First-principles data

When the band of the O-H stretch of OH bonded to Si (2 modes per cell) at the reacting site before the step O-H* + Hf(MeCp)2Me(OMe) → O-Hf(MeCp)2(OMe)* + CH4 on α-cristobalite SiO2(101) with 4.9 single silanols per nm² (1.6 nm² cell) is calculated with r²SCAN+rVV10, the average length of the bonds undergoing the stretching vibration is 0.964 Å and the Cartesian force constant of the bonded pair projected onto the bond axis is 48.9 eV/Å².
When the band of the Si-Cl stretch of Cl bonded to Si (one mode per cell) at the reacting site before the step SiH2Cl* → SiH* + HCl(g) (at two bonded surface atoms (Ge-SiH2Cl and Ge-H)) on Si(110) covered with hydrogen except at the reacting site (computational cell 1.3 nm² in area) is calculated with DFT (PBEsol), the average length of the bonds undergoing the stretching vibration is 2.071 Å.
When the band of the O-H stretch of OH bonded to two Al (the higher in wavenumber of 2 such; 7 modes per cell) on α-Al2O3(0001) (hydroxylated, bridging OH: 15.3 nm⁻²) (computational cell 1.4 nm² in area) is calculated with rev-vdW-DF2, the average length of the bonds undergoing the stretching vibration is 0.968 Å.
When the band of the symmetric N-H stretch of hydrogen-bonded NH2 bonded to Si (one mode per cell) at the reacting site after the step Mo(CO)6 → Mo(CO)5* + CO on β-Si3N4(0001) with 6.0 NH2 and 6.0 NH per nm² (1.5 nm² cell) is calculated with rev-vdW-DF2 (remark: the product may have lower forms), the average length of the bonds undergoing the stretching vibration is 1.020 Å.